Task: estimate the PBEsol result for Ga5PAs3Sb in R3m, rhombohedral.
Answer: softest optical mode frequency at q = 0 (negative if unstable) 37.84 cm-1